Simulation summary

When the reaction Si-H + H2 → Si-H + H2 of one molecule with one Si-H bond in hydrogenated amorphous silicon carbonitride (SiCN:H) with 39% H (modelled as Si36N22C28H54) (at one 1.49 Å bond picked as typical, with the attacked Si bonded to 1 H, 1 N and 2 C, and the leaving H to 1 Si, in the product) is calculated with r2SCAN+rVV10 (remark: the glass is a bond-switching model), the internuclear distance r between the target silicon and the molecule's hydrogen atom that attacks it is 1.49 angstrom. When the reaction Si-H + H2 → Si-H + H2 of one molecule with one Si-H bond in hydrogenated amorphous silicon nitride (SiN:H) with 20% H (modelled as Si44N62H26) (at one 1.47 Å bond picked for a low product, with the attacked Si bonded to 1 H and 3 N, and the leaving H to 1 Si, in the product) is calculated with r2SCAN+rVV10 (remark: the glass is a bond-switching model), the internuclear distance r between the target silicon and the molecule's hydrogen atom that attacks it is 1.47 angstrom. We ran r2SCAN+rVV10 on the reaction Si-CH3 + H2 → Si-H + CH4 of one molecule with one Si-CH3 bond in porous OSG low-k dielectric (SiCOH) with Si:CH3 = 3:2 (represented by Si$_{27}$C$_{18}$O$_{45}$H$_{54}$) (at one 1.84 Å bond picked for a low transition state, with the attacked Si bonded to 3 O and 1 C, and the leaving C to 3 H and 1 Si at angles of 110°, 111° and 111° to the bond, in the product) (remark: the glass is a bond-switching model) and found that its internuclear distance r between the target silicon and the molecule's hydrogen atom that attacks it is 1.47 angstrom. We ran r2SCAN+rVV10 on the reaction Si-F + H2 → Si-H + HF of one molecule with one Si-F bond in fluorinated silicate glass (SiOF) containing 7 at.% F (Si$_{36}$F$_{8}$O$_{68}$ cell) (at one 1.58 Å bond picked as typical, with the attacked Si bonded to F at 1.58, O at 1.60, O at 1.61 and O at 1.61 Å, and the leaving F to 1 Si, in the product) (remark: the glass is a bond-switching model) and found that its internuclear distance r between the target silicon and the molecule's hydrogen atom that attacks it is 1.46 angstrom. We ran r2SCAN+rVV10 on the reaction Si-CH3 + H2 → Si-H + CH4 of one molecule with one Si-CH3 bond in methyl-terminated OSG (SiCOH) with Me/Si ≈ 0.33 (Si$_{30}$C$_{10}$O$_{55}$H$_{30}$ cell) (at one 1.83 Å bond picked as typical, with the attacked Si bonded to 3 O and 1 C, and the leaving C to 3 H and 1 Si at angles of 110°, 111° and 112° to the bond, in the product) (remark: the glass is a bond-switching model) and found that its internuclear distance r between the target silicon and the molecule's hydrogen atom that attacks it is 1.46 angstrom.